Simulation summary

Q: What does PET-OMAD-S+D3(BJ) (machine-learned potential) give for InGaTeS (Pm)?
A: The formation energy from the elements is -0.4 eV atom⁻¹.

Task: estimate the rev-vdW-DF2 result for a (001) film of BaMg2Au (about 13 Å thick (on the ordered crystal's own axes), with Li for the outermost Mg).
Answer: density of states within about 0.2 eV of the Fermi energy 0.659 states/eV per atom

Q: What does AM05 give for Ca substituting for La (site 2 of 2) in La6PSb5 (C2/m) (1 in 18) (remark: doubtful)?
A: The density of states within about 0.4 eV of the Fermi energy is 0.336 states/eV per atom.

Task: estimate the r2SCAN meta-GGA result for a (110) film of ScPt2In (about 7 Å thick, with Al for the outermost In) (remark: doubtful).
Answer: density of states within about 0.2 eV of the Fermi energy 0.328 states/eV per atom

Task: estimate the LAK result for a neutral V(O) center in Be2FrBO3F2 (R32, no. 155) (36-atom supercell).
Answer: calculated max. energy gap near EF 3.744 eV and calculated highest occupied to lowest unoccupied eigenvalue gap 3.744 eV

Task: estimate the r2SCAN meta-GGA result for an Y(Zr) center in Al3PdZr2 (R-3m, no. 166) (substituted fraction x = 1/8).
Answer: density of states within about 0.4 eV of the Fermi energy 0.788 states/eV per atom

Q: What does SG4 give for a neutral B(i) center in Tl3Ca (Pm-3m, no. 221) (32-atom supercell)?
A: The density of states within about 0.4 eV of the Fermi energy is 0.545 states/eV per atom.

Task: estimate the r2SCAN+SOC result for a Pb(Si) center (5-fold site) in Cu4CaSi3 (P4/mmm, no. 123) (substituted fraction x = 1/12) (remark: doubtful: it includes the strain energy of another functional's geometry).
Answer: substitutional energy 0.8 eV

Task: estimate the MACE-MPA-0 (machine-learned potential) result for the (1 0 0) face of CaSrSi4 (I-4m2, no. 119) (10.8 Å thick film).
Answer: specific surface energy 0.7 J m-2

Q: What does r2SCAN meta-GGA give for the (11-20) face of VWZr2C4 (R3m, no. 160) (7.9 Å thick film)?
A: The calculated energy gap is 0.0 eV.

Q: What does PET-OMat-S (machine-learned potential) give for the (010) surface of NiAuZn3 (P21/m) (7.3 Å film)?
A: The specific surface energy is 1.1 J m-2.

Q: What does rVV10 give for FePd2O6 (P-31m) (remark: doubtful)?
A: The formation energy from the elements is -0.7 eV atom⁻¹.

Task: estimate the DFT-LDA result for the (1 0 0) face of RhBaGe3 (I4mm, no. 107) (4.5 Å thick film).
Answer: density of states within about 0.2 eV of the Fermi energy 0.719 states/eV per atom

Task: estimate the r2SCAN+D3(BJ) result for a Nb(W) center (next to 11 Pd and 1 W) in Pd13W3 (Amm2, no. 38) (substituted fraction x = 1/6).
Answer: substitutional energy -1.5 eV

Q: What does r2SCAN meta-GGA give for a two-dimensional (2D) nanosheet of Mo5S3Se7 (Cm, no. 8) (number of layers: 1) (remark: doubtful: it includes the strain energy of another functional's geometry)?
A: The formation energy from the elements is -0.8 eV atom⁻¹.

Task: estimate the GGA-PBEsol result for the (10-10) face of Rh3Y2Si (P63/mmc, no. 194) (4.7 Å thick film).
Answer: WF 3.3 eV

Task: estimate the HSE06 hybrid DFT result for the (11-20) face of FeZrSb (P63mc, no. 186) (4.3 Å thick film).
Answer: density of states within about 0.2 eV of the Fermi energy 0.393 states/eV per atom, spin polarisation of the electronic states near the Fermi level -25.04 % and largest on-site spin moment 2.999 Bohr magnetons

Q: What does GGA-PBEsol give for a Ge(As) center in Ni2BaAs2O8 (R-3, no. 148) (substituted fraction x = 1/8)?
A: The total spin moment per cell is 15 Bohr magnetons and the largest on-site spin moment is 1.548 Bohr magnetons.

Q: What does HSEsol give for a (100) film of YNi2Sb2 (about 9 Å thick (on the ordered crystal's own axes))?
A: The WF is 4.3 eV.

Task: estimate the r2SCAN meta-GGA result for a neutral C interstitial in Fe6ZnInN2 (Fm-3m) (40-atom cell).
Answer: density of states within about 0.4 eV of the Fermi energy 0.605 states/eV per atom, spin polarisation of the electronic states near the Fermi level -58.68 %, total spin moment per cell 50.33 Bohr magnetons and largest on-site spin moment 2.313 Bohr magnetons

Task: estimate the PET-OMat-S (machine-learned potential) result for AuRhFe2 (I4/mmm, no. 139).
Answer: formation energy from the elements 0.0 eV atom⁻¹

Task: estimate the r2SCAN meta-GGA result for Al substituting for Zn (next to 3 Au and 9 Zn) in AuZn5 (P-62m) (6.67% Al).
Answer: density of states within about 0.4 eV of the Fermi energy 0.191 states/eV per atom

Task: estimate the PET-OMat-S (machine-learned potential) result for Mo2W3Nb3 (Immm, no. 71).
Answer: isotropic shear modulus μ (Hill approximation) 84.30 GPa, aggregate Young's modulus Y (VRH) 226.2 GPa, Hill-averaged Poisson ratio 0.342, polycrystalline P-wave velocity 5.263 km/s, S-wave velocity of the polycrystalline material 2.579 km/s and elastic Debye temperature θD 337.1 K

Q: What does r2SCAN meta-GGA give for AgScSrTe2Se (Cmc21, no. 36)?
A: The me* is 0.77 m_e.